DFT results

With transition-state theory on rev-vdW-DF2//r²SCAN+rVV10, we obtain for the reaction O-H* + CoCp2 → O-Co(C5H5)* + CpH (CoCp2 = bis(cyclopentadienyl)cobalt) on amorphous SiO2 with 4.1 OH/nm² (cell footprint 1.45 nm², gas pressure set to 10 Pa) (remark: not checked against measurements; its electronic state is in doubt; one patch of a glass that a learned potential made; other bonds change too; the slab has a lower form) an activation energy from the local Arrhenius slope for gaseous product desorption at 250 °C of 1.40 eV and a common logarithm of k_des in s⁻¹ for the volatile product at 250 °C of 5.2.